Simulation summary

| crystal | symmetry | functional | B$_{0}$ [GPa] |
|---|---|---|---|
| rhombohedral ordered Hf$_{0.5}$Zr$_{0.5}$N | R$\bar{3}$m | r2SCAN | 270 |
| orthorhombic In$_{6}$Y$_{5}$Ca | Immm | r2SCAN | 58 |
| monoclinic Hf$_{2}$Y$_{2}$N$_{3}$ | C2/m | r2SCAN | 166 |
| hexagonal GaAuTi$_{4}$C$_{2}$ | P$\bar{6}$m2 | r2SCAN | 160 |
| triclinic PdSi$_{3}$As$_{2}$ | P1 | r2SCAN | 102 |
| monoclinic Sr$_{3}$Cu$_{3}$P$_{4}$O$_{16}$ | P2$_{1}$/c | r2SCAN | 72 |
| tetragonal Ni$_{2}$Y$_{2}$Sb | P4/mbm | r2SCAN | 92 |
| orthorhombic AlAu$_{6}$Cu$_{2}$ | Fmmm | r2SCAN | 148 |
| tetragonal Al$_{2}$BaSe$_{4}$ | P4/nbm | r2SCAN+rVV10 | 33 |
| orthorhombic AuAg$_{5}$ | Cmmm | r2SCAN | 111 |
| Hf2FeAg | P4/mmm | r2SCAN | 127 |
| BiZnSr2As | P2_1/m, no. 11 | r2SCAN+rVV10 | 34 |
| tetragonal Sr$_{4}$SiP$_{4}$ | P4$_{2}$/nmc | r2SCAN+rVV10 | 53 |
| orthorhombic Ga$_{4}$LaSr$_{2}$ | Immm | r2SCAN | 42 |
| monoclinic Ti$_{8}$C$_{2}$N$_{3}$ | C2/m | r2SCAN | 192 |
| CuPt-ordered In2SbAs | R3m | r2SCAN+rVV10 | 52 |
| Zr3Ru2 | P4/mmm | r2SCAN | 157 |
| trigonal ZrSc$_{3}$Ge$_{2}$C$_{2}$ | P3m1 | r2SCAN | 120 |
| cubic ZrPtBa$_{2}$O$_{6}$ | Fm$\bar{3}$m | r2SCAN | 174 |
| CuAg8 | I4/mmm | r2SCAN | 107 |
| hexagonal Ni$_{6}$CaSi$_{4}$ | P$\bar{6}$m2 | r2SCAN | 172 |
| monoclinic Ba$_{2}$FeV$_{2}$O$_{9}$H | P2$_{1}$/m | r2SCAN+U | 82 |
| tetragonal AuNb$_{5}$Ta$_{2}$ | I4/mmm | r2SCAN | 192 |
| monoclinic ordered ScHf$_{0.5}$Zr$_{0.5}$N$_{2}$ | P2/m | r2SCAN | 240 |
| rhombohedral Sn$_{4}$AuRh$_{2}$ | R$\bar{3}$m | r2SCAN | 113 |
| orthorhombic Ni$_{4}$Sc$_{5}$Si$_{6}$ | Immm | r2SCAN | 133 |
| ScIr6Al5 | Immm | r2SCAN | 237 |
| GdO2 | C2/m | r2SCAN | 150 |
| tetragonal ordered Ag$_{2}$Te$_{0.5}$Se$_{2.5}$ | I4/m | r2SCAN | 68 |
| Mg2IrAl | P63/mmc | r2SCAN | 103 |
| SmOs2 | P63/mmc | r2SCAN | 216 |
| monoclinic Mg$_{3}$FeAl$_{12}$Si$_{4}$O$_{36}$B$_{4}$ | Pm | r2SCAN+U | 154 |